First-principles data

According to HSE06 with spin–orbit coupling, holes in Ca2P2O7 (space group P2_1/c) (remark: The holes are so heavy that they may hop rather than move in bands, which the calculation assumes) has a thermoelectric power (TEP) at 900 K with doping of 1e+18 per cubic centimetre of 839 μV/K, a thermoelectric power (TEP) at 900 K with doping of 1e+19 per cubic centimetre of 641 μV/K, a thermoelectric power (TEP) at 900 K with doping of 1e+20 per cubic centimetre of 442 μV/K and a thermoelectric power (TEP) at 900 K with doping of 1e+21 per cubic centimetre of 243 μV/K.
At the r2SCAN with spin–orbit coupling level, holes in Cd3BeS4 (space group I-42m) shows a thermoelectric power (TEP) at 900 K with doping of 1e+18 per cubic centimetre of 767 μV/K, a thermoelectric power (TEP) at 900 K with doping of 1e+19 per cubic centimetre of 569 μV/K, a thermoelectric power (TEP) at 900 K with doping of 1e+20 per cubic centimetre of 373 μV/K and a thermoelectric power (TEP) at 900 K with doping of 1e+21 per cubic centimetre of 190 μV/K.
At the r2SCAN with spin–orbit coupling level, conduction electrons in Cd2ZnS3 (space group Imm2) shows a thermoelectric power (TEP) at 900 K with doping of 1e+18 per cubic centimetre of -415 μV/K, a thermoelectric power (TEP) at 900 K with doping of 1e+19 per cubic centimetre of -225 μV/K and a thermoelectric power (TEP) at 900 K with doping of 1e+20 per cubic centimetre of -82 μV/K.
According to r2SCAN with spin–orbit coupling, holes in Zr2TiO6 (space group P42/mnm) has a thermoelectric power (TEP) at 900 K with doping of 1e+18 per cubic centimetre of 723 μV/K, a thermoelectric power (TEP) at 900 K with doping of 1e+19 per cubic centimetre of 525 μV/K, a thermoelectric power (TEP) at 900 K with doping of 1e+20 per cubic centimetre of 328 μV/K and a thermoelectric power (TEP) at 900 K with doping of 1e+21 per cubic centimetre of 148 μV/K.
At the HSE06 with spin–orbit coupling level, conduction electrons in molybdomenite (PbSeO3) shows a thermoelectric power (TEP) at 900 K with doping of 1e+18 per cubic centimetre of -610 μV/K, a thermoelectric power (TEP) at 900 K with doping of 1e+19 per cubic centimetre of -413 μV/K, a thermoelectric power (TEP) at 900 K with doping of 1e+20 per cubic centimetre of -226 μV/K and a thermoelectric power (TEP) at 900 K with doping of 1e+21 per cubic centimetre of -106 μV/K.
At the r2SCAN with spin–orbit coupling level, holes in (NH4)2NaAlF6 (space group Fm-3m) (remark: The holes are so heavy that they may hop rather than move in bands, which the calculation assumes) shows a thermoelectric power (TEP) at 900 K with doping of 1e+18 per cubic centimetre of 908 μV/K, a thermoelectric power (TEP) at 900 K with doping of 1e+19 per cubic centimetre of 710 μV/K, a thermoelectric power (TEP) at 900 K with doping of 1e+20 per cubic centimetre of 511 μV/K and a thermoelectric power (TEP) at 900 K with doping of 1e+21 per cubic centimetre of 312 μV/K.
According to HSE06 with spin–orbit coupling, holes in In2TeS2 (space group I4_1md) has a thermoelectric power (TEP) at 900 K with doping of 1e+18 per cubic centimetre of 776 μV/K, a thermoelectric power (TEP) at 900 K with doping of 1e+19 per cubic centimetre of 577 μV/K, a thermoelectric power (TEP) at 900 K with doping of 1e+20 per cubic centimetre of 380 μV/K and a thermoelectric power (TEP) at 900 K with doping of 1e+21 per cubic centimetre of 188 μV/K.
At the HSE06 with spin–orbit coupling level, holes in TiAs2O7 (space group C2/c) shows a thermoelectric power (TEP) at 900 K with doping of 1e+18 per cubic centimetre of 801 μV/K, a thermoelectric power (TEP) at 900 K with doping of 1e+19 per cubic centimetre of 603 μV/K, a thermoelectric power (TEP) at 900 K with doping of 1e+20 per cubic centimetre of 405 μV/K and a thermoelectric power (TEP) at 900 K with doping of 1e+21 per cubic centimetre of 210 μV/K.
At the HSE06 with spin–orbit coupling level, conduction electrons in Ba6Mg7F26 (space group Immm) shows a thermoelectric power (TEP) at 900 K with doping of 1e+18 per cubic centimetre of -548 μV/K, a thermoelectric power (TEP) at 900 K with doping of 1e+19 per cubic centimetre of -351 μV/K and a thermoelectric power (TEP) at 900 K with doping of 1e+20 per cubic centimetre of -167 μV/K.
According to HSE06 with spin–orbit coupling, holes in AgTaO(SeO3)2 (space group Cmcm) (remark: The holes are so heavy that they may hop rather than move in bands, which the calculation assumes) has a thermoelectric power (TEP) at 900 K with doping of 1e+18 per cubic centimetre of 812 μV/K, a thermoelectric power (TEP) at 900 K with doping of 1e+19 per cubic centimetre of 613 μV/K, a thermoelectric power (TEP) at 900 K with doping of 1e+20 per cubic centimetre of 414 μV/K and a thermoelectric power (TEP) at 900 K with doping of 1e+21 per cubic centimetre of 211 μV/K.
At the HSE06 with spin–orbit coupling level, holes in Ca2ZrSi4O12 (space group P21/m) shows a thermoelectric power (TEP) at 900 K with doping of 1e+18 per cubic centimetre of 800 μV/K, a thermoelectric power (TEP) at 900 K with doping of 1e+19 per cubic centimetre of 602 μV/K, a thermoelectric power (TEP) at 900 K with doping of 1e+20 per cubic centimetre of 404 μV/K and a thermoelectric power (TEP) at 900 K with doping of 1e+21 per cubic centimetre of 207 μV/K.
At the r2SCAN with spin–orbit coupling level, electrons in Y2SiO5 (space group Pnma) shows a thermoelectric power (TEP) at 900 K with doping of 1e+18 per cubic centimetre of -767 μV/K, a thermoelectric power (TEP) at 900 K with doping of 1e+19 per cubic centimetre of -569 μV/K, a thermoelectric power (TEP) at 900 K with doping of 1e+20 per cubic centimetre of -374 μV/K and a thermoelectric power (TEP) at 900 K with doping of 1e+21 per cubic centimetre of -191 μV/K.
According to r2SCAN with spin–orbit coupling, conduction electrons in K2CuVS4 (space group Fddd) (remark: The undoped crystal's own electrons and holes change the coefficient by 10 μV/K or more up to 10¹⁸ per cm³ at 900 K, and the second set's often at heavier doping and lower temperature too. Those values hang on the gap, and on giving electrons and holes the same relaxation time. r2SCAN usually makes a gap too narrow. HSE06 gives these bands a gap of 2.29 eV) has a thermoelectric power (TEP) at 900 K with doping of 1e+18 per cubic centimetre of -726 μV/K, a thermoelectric power (TEP) at 900 K with doping of 1e+19 per cubic centimetre of -585 μV/K, a thermoelectric power (TEP) at 900 K with doping of 1e+20 per cubic centimetre of -387 μV/K and a thermoelectric power (TEP) at 900 K with doping of 1e+21 per cubic centimetre of -191 μV/K.
At the HSE06 with spin–orbit coupling level, conduction electrons in In2Te2S (space group Imm2) shows a thermoelectric power (TEP) at 900 K with doping of 1e+18 per cubic centimetre of -500 μV/K, a thermoelectric power (TEP) at 900 K with doping of 1e+19 per cubic centimetre of -318 μV/K and a thermoelectric power (TEP) at 900 K with doping of 1e+20 per cubic centimetre of -201 μV/K.
At the r2SCAN with spin–orbit coupling level, holes in Ba3P6O6N8 (space group P-3) shows a thermoelectric power (TEP) at 900 K with doping of 1e+18 per cubic centimetre of 695 μV/K, a thermoelectric power (TEP) at 900 K with doping of 1e+19 per cubic centimetre of 497 μV/K, a thermoelectric power (TEP) at 900 K with doping of 1e+20 per cubic centimetre of 298 μV/K and a thermoelectric power (TEP) at 900 K with doping of 1e+21 per cubic centimetre of 103 μV/K.
According to r2SCAN with spin–orbit coupling, holes in ordered In0.5Al0.5As (space group R3m) has a thermoelectric power (TEP) at 900 K with doping of 1e+18 per cubic centimetre of 614 μV/K, a thermoelectric power (TEP) at 900 K with doping of 1e+19 per cubic centimetre of 423 μV/K, a thermoelectric power (TEP) at 900 K with doping of 1e+20 per cubic centimetre of 242 μV/K and a thermoelectric power (TEP) at 900 K with doping of 1e+21 per cubic centimetre of 106 μV/K.
At the HSE06 with spin–orbit coupling level, holes in Li2TeO4 (space group P4_122) (remark: The holes are so heavy that they may hop rather than move in bands, which the calculation assumes) shows a thermoelectric power (TEP) at 900 K with doping of 1e+18 per cubic centimetre of 888 μV/K, a thermoelectric power (TEP) at 900 K with doping of 1e+19 per cubic centimetre of 690 μV/K, a thermoelectric power (TEP) at 900 K with doping of 1e+20 per cubic centimetre of 492 μV/K and a thermoelectric power (TEP) at 900 K with doping of 1e+21 per cubic centimetre of 295 μV/K.
According to HSE06 with spin–orbit coupling, holes in K2ZnSi2O6 (space group C222_1) (remark: The holes are so heavy that they may hop rather than move in bands, which the calculation assumes) has a thermoelectric power (TEP) at 900 K with doping of 1e+18 per cubic centimetre of 857 μV/K, a thermoelectric power (TEP) at 900 K with doping of 1e+19 per cubic centimetre of 659 μV/K, a thermoelectric power (TEP) at 900 K with doping of 1e+20 per cubic centimetre of 461 μV/K and a thermoelectric power (TEP) at 900 K with doping of 1e+21 per cubic centimetre of 263 μV/K.
According to HSE06 with spin–orbit coupling, conduction electrons in BaSrCaWO6 (space group P-1) has a thermoelectric power (TEP) at 900 K with doping of 1e+18 per cubic centimetre of -750 μV/K, a thermoelectric power (TEP) at 900 K with doping of 1e+19 per cubic centimetre of -551 μV/K, a thermoelectric power (TEP) at 900 K with doping of 1e+20 per cubic centimetre of -355 μV/K and a thermoelectric power (TEP) at 900 K with doping of 1e+21 per cubic centimetre of -169 μV/K.
At the HSE06 with spin–orbit coupling level, conduction electrons in K2Pt (space group Fm-3m) shows a thermoelectric power (TEP) at 900 K with doping of 1e+18 per cubic centimetre of -671 μV/K, a thermoelectric power (TEP) at 900 K with doping of 1e+19 per cubic centimetre of -473 μV/K, a thermoelectric power (TEP) at 900 K with doping of 1e+20 per cubic centimetre of -280 μV/K and a thermoelectric power (TEP) at 900 K with doping of 1e+21 per cubic centimetre of -120 μV/K.
According to HSE06 with spin–orbit coupling, holes in SrBr2·H2O (space group Pnma) has a thermoelectric power (TEP) at 900 K with doping of 1e+18 per cubic centimetre of 721 μV/K, a thermoelectric power (TEP) at 900 K with doping of 1e+19 per cubic centimetre of 523 μV/K, a thermoelectric power (TEP) at 900 K with doping of 1e+20 per cubic centimetre of 328 μV/K and a thermoelectric power (TEP) at 900 K with doping of 1e+21 per cubic centimetre of 153 μV/K.
According to r2SCAN with spin–orbit coupling, conduction electrons in Ba2InAlO5 (space group P6_3/mmc) has a thermoelectric power (TEP) at 900 K with doping of 1e+18 per cubic centimetre of -542 μV/K, a thermoelectric power (TEP) at 900 K with doping of 1e+19 per cubic centimetre of -345 μV/K, a thermoelectric power (TEP) at 900 K with doping of 1e+20 per cubic centimetre of -159 μV/K and a thermoelectric power (TEP) at 900 K with doping of 1e+21 per cubic centimetre of -23 μV/K.
At the HSE06 with spin–orbit coupling level, conduction electrons in Ca4LaO(BO3)3 (space group Cm) shows a thermoelectric power (TEP) at 900 K with doping of 1e+18 per cubic centimetre of -651 μV/K, a thermoelectric power (TEP) at 900 K with doping of 1e+19 per cubic centimetre of -453 μV/K, a thermoelectric power (TEP) at 900 K with doping of 1e+20 per cubic centimetre of -263 μV/K and a thermoelectric power (TEP) at 900 K with doping of 1e+21 per cubic centimetre of -96 μV/K.
At the HSE06 with spin–orbit coupling level, holes in Ag2GaAlO4 (space group P-3m1) shows a thermoelectric power (TEP) at 900 K with doping of 1e+18 per cubic centimetre of 864 μV/K, a thermoelectric power (TEP) at 900 K with doping of 1e+19 per cubic centimetre of 665 μV/K, a thermoelectric power (TEP) at 900 K with doping of 1e+20 per cubic centimetre of 467 μV/K and a thermoelectric power (TEP) at 900 K with doping of 1e+21 per cubic centimetre of 267 μV/K.
At the r2SCAN with spin–orbit coupling level, holes in γ-Sr3WO6 (remark: The holes are so heavy that they may hop rather than move in bands, which the calculation assumes) shows a thermoelectric power (TEP) at 900 K with doping of 1e+18 per cubic centimetre of 830 μV/K, a thermoelectric power (TEP) at 900 K with doping of 1e+19 per cubic centimetre of 632 μV/K, a thermoelectric power (TEP) at 900 K with doping of 1e+20 per cubic centimetre of 433 μV/K and a thermoelectric power (TEP) at 900 K with doping of 1e+21 per cubic centimetre of 238 μV/K.
According to r2SCAN with spin–orbit coupling, conduction electrons in AgZn2InTe4 (space group I-42m) has a thermoelectric power (TEP) at 900 K with doping of 1e+18 per cubic centimetre of -353 μV/K, a thermoelectric power (TEP) at 900 K with doping of 1e+19 per cubic centimetre of -180 μV/K and a thermoelectric power (TEP) at 900 K with doping of 1e+20 per cubic centimetre of -104 μV/K.
According to HSE06 with spin–orbit coupling, conduction electrons in ZnSiAsP (space group I2_12_12_1) has a thermoelectric power (TEP) at 900 K with doping of 1e+18 per cubic centimetre of -617 μV/K, a thermoelectric power (TEP) at 900 K with doping of 1e+19 per cubic centimetre of -419 μV/K, a thermoelectric power (TEP) at 900 K with doping of 1e+20 per cubic centimetre of -231 μV/K and a thermoelectric power (TEP) at 900 K with doping of 1e+21 per cubic centimetre of -94 μV/K.
At the HSE06 with spin–orbit coupling level, holes in Ge2SeS (space group Pmc21) shows a thermoelectric power (TEP) at 900 K with doping of 1e+18 per cubic centimetre of 710 μV/K, a thermoelectric power (TEP) at 900 K with doping of 1e+19 per cubic centimetre of 512 μV/K, a thermoelectric power (TEP) at 900 K with doping of 1e+20 per cubic centimetre of 319 μV/K and a thermoelectric power (TEP) at 900 K with doping of 1e+21 per cubic centimetre of 145 μV/K.
At the r2SCAN with spin–orbit coupling level, conduction electrons in SrHfO3 (space group Cmcm) shows a thermoelectric power (TEP) at 900 K with doping of 1e+18 per cubic centimetre of -633 μV/K, a thermoelectric power (TEP) at 900 K with doping of 1e+19 per cubic centimetre of -436 μV/K, a thermoelectric power (TEP) at 900 K with doping of 1e+20 per cubic centimetre of -250 μV/K and a thermoelectric power (TEP) at 900 K with doping of 1e+21 per cubic centimetre of -117 μV/K.
At the r2SCAN with spin–orbit coupling level, conduction electrons in TiNbSbO6 (space group P-1) shows a thermoelectric power (TEP) at 900 K with doping of 1e+18 per cubic centimetre of -844 μV/K, a thermoelectric power (TEP) at 900 K with doping of 1e+19 per cubic centimetre of -646 μV/K, a thermoelectric power (TEP) at 900 K with doping of 1e+20 per cubic centimetre of -448 μV/K and a thermoelectric power (TEP) at 900 K with doping of 1e+21 per cubic centimetre of -248 μV/K.
According to HSE06 with spin–orbit coupling, conduction electrons in Ba3Ag2Te4 (space group C2/m) has a thermoelectric power (TEP) at 900 K with doping of 1e+18 per cubic centimetre of -603 μV/K, a thermoelectric power (TEP) at 900 K with doping of 1e+19 per cubic centimetre of -406 μV/K, a thermoelectric power (TEP) at 900 K with doping of 1e+20 per cubic centimetre of -215 μV/K and a thermoelectric power (TEP) at 900 K with doping of 1e+21 per cubic centimetre of -74 μV/K.
According to r2SCAN with spin–orbit coupling, conduction electrons in rock-salt PbSe (space group Fm-3m) (remark: The undoped crystal's own electrons and holes change the coefficient by 10 μV/K or more up to 10¹⁸ per cm³ at 300 K, up to 10¹⁹ at 600 K and up to 10¹⁹ at 900 K, and the second set's often at heavier doping and lower temperature too. Those values hang on the gap, and on giving electrons and holes the same relaxation time. r2SCAN usually makes a gap too narrow. HSE06 gives these bands a gap of 0.14 eV) has a thermoelectric power (TEP) at 900 K with doping of 1e+18 per cubic centimetre of -11 μV/K, a thermoelectric power (TEP) at 900 K with doping of 1e+19 per cubic centimetre of -91 μV/K and a thermoelectric power (TEP) at 900 K with doping of 1e+20 per cubic centimetre of -146 μV/K.